Relaxed structures from a DFT study of Au on Al's site at the Al core of the 90° Shockley partial in AlSb (F-43m)

They can include metastable forms and reference structures, such as a clean host or a free molecule. Learned potentials proposed many of the starting structures, and made any amorphous part.

The host after the guest has left (288 Al and 288 Sb atoms), relaxed in r2SCAN:
576
Lattice="21.3824 -21.4636 0.0156 23.9224 21.4636 -0.0279 0 0 17.4789" pbc="T T T"
Sb 22.242 -18.337 0.042
Sb 17.071 -14.751 0.023
Sb 24.628 -14.752 0.028
Al 19.6 -13.856 0.026
Al 27.111 -13.804 0.02
Sb 11.962 -11.17 0.034
Sb 19.567 -11.175 0.01
Al 22.093 -10.282 0.007
Al 32.137 -6.753 0.011
Al 9.467 -6.525 0.043
Sb 32.198 -4.074 0.011
Al 4.193 -3.105 0.043
Sb 38.582 3.086 0.023
Al 41.109 4.034 0.008
Sb 25.692 6.73 -0.008
Sb 33.324 6.66 0.04
Al 28.231 7.631 0.004
Al 35.87 7.584 0.012
Sb 20.713 10.251 -0.005
Sb 28.294 10.32 0.006
Al 15.721 11.115 0.015
Al 23.218 11.174 -0.007
Al 30.833 11.241 0.024
Sb 23.194 13.853 -0.004
Sb 30.853 13.947 0.015
Al 18.19 14.667 -0.012
Al 25.706 14.763 0.001
Sb 25.599 17.44 0
Al 20.554 18.31 -0.009
Al 24.74 -17.429 0.056
Sb 9.488 -3.794 0.065
Sb 3.779 -0.444 0.147
Al 1.23 0.455 0.058
Sb 8.228 3.228 0.072
Al 33.298 3.955 0.091
Sb 15.698 13.775 0.066
Al 34.72 -3.281 0.211
Al 8.848 0.646 0.561
Sb 35.25 -0.67 0.738
Al 11.286 0.637 1.563
Sb 37.893 -0.668 1.944
Al 13.289 -6.647 2.142
Sb 13.378 -3.963 2.091
Al 15.974 -3.113 2.138
Sb 16.32 -0.453 2.078
Sb 31.344 -0.497 2.119
Sb 23.908 -0.446 2.141
Al 18.881 0.428 2.121
Al 26.468 0.472 2.09
Sb 19.241 3.092 2.141
Sb 11.836 3.222 2.082
Al 14.333 4.046 2.107
Sb 14.421 6.71 2.146
Al 9.454 7.657 2.13
Sb 18.481 -18.328 2.213
Al 20.995 -17.424 2.226
Sb 20.87 -14.751 2.21
Sb 28.335 -14.67 2.212
Al 15.757 -13.896 2.209
Al 23.383 -13.855 2.211
Sb 15.756 -11.195 2.197
Sb 23.345 -11.18 2.191
Sb 30.821 -11.158 2.166
Al 33.346 -10.36 2.171
Al 18.297 -10.29 2.197
Al 25.851 -10.271 2.192
Al 10.696 -10.221 2.219
Sb 33.341 -7.712 2.177
Sb 18.344 -7.602 2.188
Sb 25.885 -7.599 2.176
Sb 10.721 -7.506 2.219
Al 20.886 -6.709 2.179
Al 28.397 -6.715 2.171
Sb 5.521 -3.979 2.225
Sb 21.021 -4.029 2.172
Sb 28.499 -4.038 2.165
Al 38.266 -3.311 2.192
Al 31.01 -3.174 2.191
Al 23.561 -3.114 2.163
Al 42.794 0.47 2.176
Sb 4.572 3.127 2.238
Sb 26.827 3.136 2.154
Al 37.18 3.896 2.205
Al 21.763 4.012 2.151
Al 29.407 4.01 2.172
Al 7.01 4.145 2.225
Sb 37.132 6.615 2.189
Sb 21.904 6.688 2.165
Sb 29.501 6.699 2.181
Al 16.928 7.564 2.162
Al 24.422 7.611 2.172
Al 32.057 7.576 2.232
Sb 16.963 10.228 2.19
Sb 24.481 10.29 2.179
Sb 32.094 10.286 2.207
Al 19.459 11.137 2.178
Al 27.005 11.201 2.185
Sb 19.43 13.81 2.185
Sb 26.993 13.882 2.186
Al 21.922 14.731 2.181
Al 29.519 14.805 2.194
Sb 21.806 17.406 2.176
Al 24.296 18.327 2.182
Sb 23.931 20.999 2.208
Al 35.836 -6.865 2.292
Al 8.043 -2.987 2.269
Sb 34.531 3.041 2.325
Sb 35.801 -4.213 2.423
Al 4.983 0.461 2.364
Sb 7.519 -0.369 2.617
Al 33.791 0.459 2.656
Sb 12.499 -0.377 3.87
Al 30.097 0.467 4.247
Al 38.906 0.452 4.249
Sb 24.785 -4.027 4.343
Al 27.304 -3.122 4.344
Al 12.107 -3 4.263
Sb 41.492 -0.468 4.3
Sb 27.591 -0.449 4.31
Al 15.058 0.433 4.252
Al 22.645 0.455 4.328
Sb 15.505 3.093 4.286
Sb 23.01 3.119 4.331
Al 18.016 3.987 4.325
Al 25.554 4.033 4.335
Al 10.675 4.163 4.295
Sb 18.145 6.662 4.348
Sb 10.691 6.808 4.31
Al 13.205 7.614 4.333
Al 20.653 7.569 4.349
Sb 22.235 -18.337 4.419
Al 24.731 -17.427 4.434
Sb 17.067 -14.764 4.389
Sb 24.617 -14.756 4.404
Al 19.599 -13.867 4.392
Al 27.108 -13.837 4.414
Sb 11.96 -11.181 4.396
Sb 19.571 -11.189 4.376
Sb 27.069 -11.176 4.384
Al 14.497 -10.251 4.378
Al 22.096 -10.291 4.376
Al 29.576 -10.314 4.358
Sb 29.578 -7.662 4.357
Sb 22.139 -7.614 4.358
Sb 14.527 -7.548 4.358
Al 32.101 -6.892 4.363
Al 17.084 -6.669 4.367
Al 24.656 -6.703 4.359
Al 9.446 -6.544 4.408
Sb 32.098 -4.256 4.352
Sb 39.488 -4.112 4.406
Sb 17.187 -3.98 4.368
Sb 9.454 -3.816 4.425
Al 4.155 -3.128 4.404
Al 19.765 -3.117 4.35
Sb 20.061 -0.446 4.351
Al 1.203 0.457 4.424
Sb 30.658 3.101 4.384
Sb 38.558 3.111 4.372
Sb 8.196 3.273 4.416
Al 41.104 4.022 4.363
Sb 33.318 6.647 4.445
Sb 25.688 6.715 4.35
Al 28.227 7.617 4.36
Al 35.869 7.569 4.382
Sb 20.705 10.242 4.358
Sb 13.209 10.268 4.351
Sb 28.286 10.307 4.367
Al 15.725 11.092 4.384
Al 23.209 11.164 4.364
Al 30.824 11.227 4.383
Sb 15.715 13.743 4.435
Sb 23.181 13.84 4.366
Sb 30.835 13.931 4.377
Al 18.188 14.681 4.38
Al 25.69 14.745 4.368
Sb 25.57 17.418 4.367
Al 20.552 18.327 4.355
Sb 3.707 -0.47 4.491
Al 33.285 3.939 4.51
Al 34.519 -3.305 4.6
Al 8.701 0.674 4.836
Sb 34.016 -0.683 5.138
Al 11.08 0.646 5.862
Sb 31.357 -0.667 6.299
Sb 11.869 3.164 6.435
Sb 30.824 -11.165 6.544
Sb 18.361 -7.599 6.534
Sb 25.868 -7.617 6.549
Al 28.379 -6.752 6.544
Al 20.898 -6.707 6.537
Al 13.255 -6.597 6.539
Sb 28.452 -4.088 6.537
Sb 21.035 -4.031 6.517
Sb 13.297 -3.885 6.521
Al 30.965 -3.299 6.525
Al 23.571 -3.114 6.525
Sb 37.909 -0.514 6.489
Sb 23.902 -0.447 6.5
Al 18.754 0.444 6.531
Al 26.434 0.487 6.504
Al 42.76 0.452 6.506
Sb 19.243 3.097 6.51
Sb 26.801 3.148 6.53
Al 14.363 4.031 6.488
Al 21.768 4.007 6.515
Al 29.367 4.037 6.54
Sb 14.42 6.698 6.51
Sb 21.905 6.686 6.531
Al 9.462 7.643 6.514
Al 16.927 7.565 6.539
Al 24.423 7.597 6.536
Sb 24.474 10.276 6.546
Al 19.464 11.126 6.546
Al 21.925 14.74 6.55
Sb 21.809 17.419 6.544
Sb 18.454 -18.343 6.583
Al 20.974 -17.439 6.601
Sb 20.858 -14.765 6.584
Sb 28.349 -14.71 6.605
Al 15.8 -13.853 6.575
Al 23.372 -13.868 6.59
Sb 15.778 -11.168 6.556
Sb 23.335 -11.193 6.566
Al 18.315 -10.279 6.556
Al 25.84 -10.285 6.567
Al 33.343 -10.342 6.556
Al 10.695 -10.235 6.582
Sb 33.339 -7.688 6.571
Sb 10.706 -7.523 6.585
Al 35.845 -6.857 6.63
Sb 5.463 -4.029 6.585
Al 38.23 -3.198 6.57
Al 7.972 -3.06 6.607
Al 15.908 -3.043 6.554
Sb 16.115 -0.362 6.609
Sb 4.581 3.127 6.607
Al 37.274 4.016 6.592
Al 7.047 4.092 6.633
Sb 29.484 6.717 6.554
Sb 37.189 6.702 6.566
Al 32.036 7.601 6.6
Sb 16.962 10.229 6.569
Sb 32.082 10.298 6.575
Al 26.996 11.176 6.552
Sb 19.443 13.792 6.551
Sb 26.968 13.855 6.554
Al 29.491 14.76 6.559
Al 24.301 18.334 6.556
Sb 23.93 21.006 6.581
Sb 35.814 -4.203 6.714
Al 4.855 0.45 6.696
Sb 34.735 3.087 6.703
Sb 7.329 -0.456 6.824
Al 35.474 0.5 7.026
Sb 11.115 -0.446 8.348
Al 11.8 -3.039 8.631
Sb 20.139 -0.463 8.638
Sb 27.762 -0.443 8.622
Al 39.153 0.444 8.63
Al 30.355 0.464 8.595
Al 10.736 4.107 8.643
Sb 19.571 -11.184 8.744
Al 14.5 -10.264 8.736
Al 22.094 -10.285 8.747
Al 29.598 -10.272 8.728
Sb 14.543 -7.57 8.697
Sb 22.14 -7.607 8.726
Sb 29.623 -7.605 8.732
Al 32.139 -6.758 8.749
Al 17.1 -6.696 8.712
Al 24.657 -6.694 8.729
Sb 39.485 -4.135 8.729
Sb 17.229 -4.018 8.68
Sb 24.795 -4.014 8.711
Al 19.793 -3.127 8.696
Al 27.317 -3.105 8.713
Sb 41.658 -0.473 8.734
Al 22.671 0.461 8.665
Sb 23.012 3.126 8.704
Sb 30.689 3.122 8.7
Sb 15.623 3.26 8.692
Al 25.551 4.042 8.716
Al 18.114 4.077 8.702
Sb 18.196 6.732 8.723
Sb 25.679 6.717 8.728
Sb 10.702 6.761 8.682
Al 13.211 7.597 8.699
Al 20.696 7.613 8.721
Al 28.217 7.606 8.742
Sb 13.214 10.249 8.713
Sb 20.727 10.28 8.735
Sb 28.264 10.286 8.745
Al 23.23 11.187 8.733
Sb 23.194 13.863 8.737
Al 18.191 14.666 8.729
Al 25.705 14.763 8.743
Sb 25.59 17.439 8.743
Al 20.558 18.31 8.737
Sb 22.242 -18.343 8.788
Al 24.741 -17.436 8.804
Sb 17.071 -14.76 8.764
Sb 24.629 -14.759 8.776
Al 19.6 -13.863 8.768
Al 27.118 -13.823 8.78
Sb 11.958 -11.171 8.772
Sb 27.09 -11.155 8.753
Al 9.375 -6.666 8.777
Sb 32.199 -4.078 8.751
Sb 9.282 -3.99 8.794
Al 4.182 -3.113 8.79
Al 1.228 0.45 8.828
Sb 8.298 3.116 8.779
Sb 38.58 3.085 8.767
Al 33.296 3.954 8.829
Al 41.108 4.027 8.754
Sb 33.322 6.658 8.779
Al 35.868 7.583 8.75
Al 15.719 11.112 8.755
Al 30.798 11.182 8.764
Sb 15.698 13.773 8.806
Sb 30.774 13.866 8.753
Sb 3.779 -0.451 8.939
Al 8.649 0.428 8.943
Al 15.073 0.667 8.947
Al 34.72 -3.283 8.951
Sb 35.244 -0.672 9.478
Al 12.745 0.673 10.115
Sb 13.343 -3.898 10.748
Sb 37.884 -0.67 10.688
Al 15.988 -3.078 10.849
Sb 16.571 -0.457 10.846
Sb 23.931 -0.443 10.835
Al 26.483 0.475 10.808
Sb 11.938 3.174 10.798
Sb 28.366 -14.741 10.944
Al 15.754 -13.9 10.943
Sb 15.757 -11.202 10.921
Sb 23.345 -11.182 10.932
Sb 30.824 -11.172 10.903
Al 33.346 -10.362 10.91
Al 18.298 -10.298 10.924
Al 25.85 -10.267 10.931
Sb 33.34 -7.714 10.917
Sb 18.352 -7.613 10.899
Sb 25.883 -7.595 10.915
Al 20.89 -6.712 10.905
Al 28.394 -6.709 10.91
Al 13.275 -6.603 10.852
Sb 21.036 -4.032 10.881
Sb 28.496 -4.032 10.903
Al 38.264 -3.312 10.933
Al 31.008 -3.174 10.929
Al 23.571 -3.109 10.888
Sb 31.335 -0.495 10.856
Al 19.059 0.441 10.876
Al 42.816 0.471 10.938
Sb 19.289 3.116 10.887
Sb 26.83 3.14 10.89
Al 37.175 3.897 10.946
Al 21.798 4.029 10.898
Al 29.408 4.01 10.91
Al 14.384 4.146 10.859
Sb 37.127 6.616 10.93
Sb 21.924 6.703 10.907
Sb 29.501 6.699 10.922
Sb 14.45 6.788 10.903
Al 9.465 7.64 10.863
Al 16.962 7.604 10.911
Al 24.437 7.62 10.915
Sb 16.978 10.26 10.935
Sb 24.487 10.298 10.921
Sb 32.093 10.283 10.949
Al 19.475 11.159 10.922
Al 27.008 11.204 10.929
Sb 19.441 13.827 10.929
Sb 26.992 13.886 10.931
Al 21.934 14.743 10.927
Al 29.518 14.8 10.944
Sb 21.819 17.417 10.923
Al 24.312 18.334 10.935
Sb 18.487 -18.329 10.958
Al 21.002 -17.427 10.972
Sb 20.872 -14.754 10.952
Al 23.384 -13.858 10.956
Al 10.699 -10.224 10.963
Sb 10.718 -7.511 10.957
Al 35.836 -6.867 11.033
Sb 5.514 -3.981 10.978
Al 8.044 -3.027 11.029
Sb 4.612 3.111 10.97
Al 7.079 4.052 10.951
Al 32.057 7.575 10.974
Sb 23.964 21.006 10.993
Al 5.14 0.46 11.089
Sb 34.526 3.041 11.066
Sb 35.799 -4.215 11.164
Sb 7.752 -0.361 11.324
Al 33.782 0.46 11.394
Sb 12.818 -0.393 12.631
Sb 14.539 -7.56 13.047
Sb 17.232 -4.021 13.042
Al 12.203 -2.994 12.994
Sb 41.488 -0.466 13.042
Sb 27.58 -0.442 13.049
Al 15.331 0.414 13.006
Al 30.089 0.468 12.986
Al 38.903 0.454 12.987
Sb 15.546 3.107 13.023
Al 10.725 4.129 13.002
Sb 10.711 6.784 13.031
Sb 17.066 -14.761 13.126
Sb 24.63 -14.766 13.14
Al 19.597 -13.865 13.129
Al 27.122 -13.852 13.126
Sb 11.961 -11.179 13.141
Sb 19.569 -11.186 13.111
Sb 27.074 -11.187 13.11
Al 14.5 -10.258 13.096
Al 22.093 -10.287 13.112
Al 29.576 -10.312 13.088
Sb 29.575 -7.659 13.093
Sb 22.135 -7.609 13.093
Al 32.098 -6.892 13.102
Al 17.101 -6.699 13.08
Al 24.652 -6.695 13.095
Sb 32.094 -4.255 13.092
Sb 39.49 -4.108 13.147
Sb 24.781 -4.019 13.08
Al 19.805 -3.128 13.066
Al 27.3 -3.116 13.084
Sb 20.242 -0.472 13.067
Al 22.767 0.459 13.063
Sb 23.041 3.131 13.079
Sb 30.656 3.102 13.125
Sb 38.557 3.113 13.111
Al 18.047 4.004 13.065
Al 25.576 4.046 13.08
Al 41.104 4.025 13.101
Sb 18.17 6.679 13.092
Sb 25.702 6.727 13.095
Al 13.209 7.639 13.084
Al 20.675 7.584 13.091
Al 28.239 7.63 13.103
Al 35.868 7.571 13.124
Sb 13.208 10.287 13.1
Sb 20.72 10.257 13.101
Sb 28.299 10.322 13.11
Al 15.729 11.1 13.129
Al 23.224 11.18 13.107
Al 30.836 11.245 13.125
Sb 23.199 13.857 13.111
Sb 30.859 13.953 13.122
Al 18.19 14.686 13.123
Al 25.711 14.765 13.118
Sb 25.604 17.442 13.119
Al 20.554 18.331 13.098
Sb 22.262 -18.339 13.157
Al 24.762 -17.44 13.169
Al 9.476 -6.518 13.152
Sb 9.517 -3.784 13.175
Al 4.198 -3.108 13.168
Al 1.323 0.464 13.175
Sb 8.261 3.208 13.172
Sb 33.317 6.648 13.188
Sb 15.717 13.75 13.178
Al 34.515 -3.304 13.34
Sb 3.883 -0.434 13.262
Al 33.282 3.941 13.251
Al 8.936 0.638 13.646
Sb 34.006 -0.682 13.878
Al 11.382 0.656 14.608
Sb 31.347 -0.666 15.039
Sb 13.412 -3.971 15.203
Al 16.013 -3.121 15.245
Sb 16.473 -0.474 15.221
Sb 37.9 -0.513 15.222
Al 18.997 0.434 15.235
Al 42.779 0.46 15.227
Sb 11.868 3.234 15.197
Al 14.368 4.048 15.206
Sb 14.433 6.711 15.25
Al 9.468 7.649 15.225
Sb 18.462 -18.336 15.318
Al 20.984 -17.435 15.332
Sb 20.859 -14.759 15.319
Sb 28.355 -14.694 15.326
Al 23.375 -13.866 15.319
Al 15.799 -13.849 15.311
Sb 15.776 -11.163 15.288
Sb 23.332 -11.189 15.301
Sb 30.826 -11.159 15.271
Al 18.315 -10.28 15.295
Al 25.839 -10.283 15.291
Al 33.342 -10.331 15.302
Al 10.702 -10.217 15.328
Sb 33.337 -7.679 15.313
Sb 18.36 -7.601 15.271
Sb 25.863 -7.614 15.283
Sb 10.732 -7.5 15.33
Al 28.375 -6.751 15.281
Al 13.303 -6.653 15.251
Al 20.897 -6.708 15.278
Sb 28.445 -4.086 15.277
Sb 5.55 -3.97 15.341
Sb 21.038 -4.032 15.26
Al 30.959 -3.299 15.265
Al 38.226 -3.195 15.308
Al 23.575 -3.113 15.27
Sb 23.928 -0.447 15.276
Al 26.451 0.49 15.263
Sb 4.606 3.123 15.349
Sb 19.27 3.104 15.25
Sb 26.81 3.153 15.278
Al 21.79 4.022 15.261
Al 29.373 4.044 15.285
Al 37.273 4.018 15.33
Al 7.056 4.112 15.345
Sb 21.92 6.698 15.275
Sb 29.491 6.727 15.297
Sb 37.189 6.703 15.306
Al 16.937 7.572 15.277
Al 24.438 7.614 15.28
Al 32.041 7.612 15.343
Sb 16.969 10.234 15.311
Sb 24.492 10.294 15.289
Sb 32.092 10.313 15.317
Al 19.469 11.129 15.287
Al 27.017 11.205 15.296
Sb 19.448 13.795 15.292
Sb 27.007 13.888 15.299
Al 21.93 14.745 15.29
Al 29.536 14.812 15.308
Sb 21.816 17.423 15.284
Al 24.309 18.34 15.295
Sb 23.956 21.014 15.287
Al 35.844 -6.853 15.371
Al 8.079 -2.978 15.382
Sb 34.734 3.088 15.442
Sb 35.811 -4.2 15.452
Al 5.074 0.465 15.495
Sb 7.633 -0.35 15.758
Al 35.468 0.501 15.764
Sb 12.573 -0.36 16.934
Al 15.131 0.435 17.312
Al 30.355 0.463 17.343
Sb 14.555 -7.586 17.447
Sb 17.245 -4.034 17.445
Al 19.804 -3.137 17.449
Al 12.147 -2.985 17.366
Sb 20.158 -0.472 17.446
Sb 41.656 -0.472 17.446
Sb 27.762 -0.446 17.383
Al 39.152 0.445 17.355
Al 22.684 0.46 17.445
Sb 15.513 3.101 17.401
Sb 30.691 3.122 17.442
Al 18.028 3.985 17.431
Al 10.677 4.177 17.395
Sb 10.695 6.817 17.414
Al 13.214 7.603 17.436
Sb 27.086 -11.141 17.481
Al 14.508 -10.274 17.481
Al 29.599 -10.273 17.46
Sb 22.133 -7.602 17.472
Sb 29.623 -7.605 17.467
Al 17.109 -6.709 17.463
Al 24.654 -6.697 17.471
Sb 39.483 -4.134 17.464
Sb 24.788 -4.016 17.461
Al 27.313 -3.107 17.459
Sb 23.018 3.128 17.452
Al 25.557 4.052 17.461
Sb 18.156 6.66 17.457
Al 20.662 7.575 17.459
Sb 13.217 10.254 17.454
